{"compound": "NpHg2O4", "space_group": "P-1", "method": "r2SCAN+rVV10", "interlayer spacing in the crystal [angstrom]": 3.66, "shortest interlayer contact distance d_min [angstrom]": 2.78}
{"compound": "Tb2S2IBr", "space_group": "Pmm2", "method": "r2SCAN+rVV10", "interlayer spacing in the crystal [angstrom]": 8.58, "shortest interlayer contact distance d_min [angstrom]": 4.02}
{"compound": "ZnRhBa3", "space_group": "Pmmn", "method": "r2SCAN+rVV10", "interlayer spacing in the crystal [angstrom]": 5.65, "shortest interlayer contact distance d_min [angstrom]": 4.13}
{"compound": "TaCoTe2", "space_group": "P3m1", "method": "r2SCAN+rVV10", "interlayer spacing in the crystal [angstrom]": 6.92, "shortest interlayer contact distance d_min [angstrom]": 3.96}
{"compound": "Ta2TeSe2", "space_group": "C2/m", "method": "r2SCAN+rVV10", "interlayer spacing in the crystal [angstrom]": 6.96, "shortest interlayer contact distance d_min [angstrom]": 3.70}
{"compound": "FeCoS2", "space_group": "Aem2", "method": "r2SCAN+rVV10", "interlayer spacing in the crystal [angstrom]": 5.04, "shortest interlayer contact distance d_min [angstrom]": 3.59}
{"compound": "LaIBr", "space_group": "Cmcm", "method": "r2SCAN+rVV10", "interlayer spacing in the crystal [angstrom]": 6.91, "shortest interlayer contact distance d_min [angstrom]": 4.01}
{"compound": "tantalum ditelluride", "space_group": "C2/m", "method": "r2SCAN+rVV10", "interlayer spacing in the crystal [angstrom]": 6.78, "shortest interlayer contact distance d_min [angstrom]": 3.65}
{"compound": "RhCoTe4", "space_group": "P2/m", "method": "r2SCAN+rVV10", "interlayer spacing in the crystal [angstrom]": 5.49, "shortest interlayer contact distance d_min [angstrom]": 3.52}
{"compound": "AlPd2MgBa2", "space_group": "Ibam", "method": "r2SCAN+rVV10", "interlayer spacing in the crystal [angstrom]": 8.71, "shortest interlayer contact distance d_min [angstrom]": 4.28}
{"compound": "C6H8Li2O4", "space_group": "P-1", "method": "r2SCAN+rVV10", "interlayer spacing in the crystal [angstrom]": 11.45, "shortest interlayer contact distance d_min [angstrom]": 2.24}
{"compound": "C8H7BF3K", "space_group": "Pca2_1", "method": "r2SCAN+rVV10", "interlayer spacing in the crystal [angstrom]": 18.63, "shortest interlayer contact distance d_min [angstrom]": 2.47}
{"compound": "PdBrCl3", "space_group": "P1", "method": "r2SCAN+rVV10", "interlayer spacing in the crystal [angstrom]": 4.78, "shortest interlayer contact distance d_min [angstrom]": 3.24}
{"compound": "Sc(NO3)3", "space_group": "P21/c", "method": "r2SCAN+rVV10", "interlayer spacing in the crystal [angstrom]": 10.74, "shortest interlayer contact distance d_min [angstrom]": 2.80}
{"compound": "Y4CO", "space_group": "P2/m", "method": "r2SCAN+rVV10", "interlayer spacing in the crystal [angstrom]": 5.91, "shortest interlayer contact distance d_min [angstrom]": 3.78}
{"compound": "InSe3", "space_group": "P1", "method": "r2SCAN+rVV10", "interlayer spacing in the crystal [angstrom]": 6.45, "shortest interlayer contact distance d_min [angstrom]": 3.34}
{"compound": "ScTe3", "space_group": "P2_1/m", "method": "r2SCAN+rVV10", "interlayer spacing in the crystal [angstrom]": 10.64, "shortest interlayer contact distance d_min [angstrom]": 4.19}
{"compound": "GaSeBr", "space_group": "Pmn2_1", "method": "r2SCAN+rVV10", "interlayer spacing in the crystal [angstrom]": 7.79, "shortest interlayer contact distance d_min [angstrom]": 3.81}
{"compound": "CrInSe3", "space_group": "Cmc2_1", "method": "r2SCAN+rVV10", "interlayer spacing in the crystal [angstrom]": 9.46, "shortest interlayer contact distance d_min [angstrom]": 3.79}
{"compound": "RbPuSn2F8", "space_group": "P2/m", "method": "r2SCAN+rVV10", "interlayer spacing in the crystal [angstrom]": 6.31, "shortest interlayer contact distance d_min [angstrom]": 2.55}
{"compound": "C18H10CuN4O4", "space_group": "P-1", "method": "r2SCAN+rVV10", "interlayer spacing in the crystal [angstrom]": 13.23, "shortest interlayer contact distance d_min [angstrom]": 2.04}
{"compound": "LaTe2S", "space_group": "Cmcm", "method": "r2SCAN+rVV10", "interlayer spacing in the crystal [angstrom]": 12.63, "shortest interlayer contact distance d_min [angstrom]": 4.32}
{"compound": "copper antimony diselenide", "space_group": "Cm", "method": "r2SCAN+rVV10", "interlayer spacing in the crystal [angstrom]": 5.68, "shortest interlayer contact distance d_min [angstrom]": 3.67}
{"compound": "FeNiCuTe3", "space_group": "P2_1/m", "method": "r2SCAN+rVV10", "interlayer spacing in the crystal [angstrom]": 6.65, "shortest interlayer contact distance d_min [angstrom]": 3.77}
{"compound": "ZrScTe4", "space_group": "P2/m", "method": "r2SCAN+rVV10", "interlayer spacing in the crystal [angstrom]": 6.65, "shortest interlayer contact distance d_min [angstrom]": 3.87}
{"compound": "Rh2SeSCl2", "space_group": "Cm", "method": "r2SCAN+rVV10", "interlayer spacing in the crystal [angstrom]": 5.55, "shortest interlayer contact distance d_min [angstrom]": 3.42}
{"compound": "C13H7CdNO5", "space_group": "P-1", "method": "r2SCAN+rVV10", "interlayer spacing in the crystal [angstrom]": 6.27, "shortest interlayer contact distance d_min [angstrom]": 2.14}
{"compound": "YTe2S", "space_group": "Cmcm", "method": "r2SCAN+rVV10", "interlayer spacing in the crystal [angstrom]": 12.16, "shortest interlayer contact distance d_min [angstrom]": 4.26}
{"compound": "C10H8CuN2O6V2", "space_group": "P-1", "method": "r2SCAN+rVV10", "interlayer spacing in the crystal [angstrom]": 9.70, "shortest interlayer contact distance d_min [angstrom]": 2.16}
{"compound": "C2H6ClCuSe", "space_group": "P2_1/c", "method": "r2SCAN+rVV10", "interlayer spacing in the crystal [angstrom]": 6.99, "shortest interlayer contact distance d_min [angstrom]": 2.41}
{"compound": "SnTaSe4", "space_group": "C2/m", "method": "r2SCAN+rVV10", "interlayer spacing in the crystal [angstrom]": 6.05, "shortest interlayer contact distance d_min [angstrom]": 3.59}
{"compound": "Sc2SeSBr2", "space_group": "Pmm2", "method": "r2SCAN+rVV10", "interlayer spacing in the crystal [angstrom]": 7.85, "shortest interlayer contact distance d_min [angstrom]": 3.84}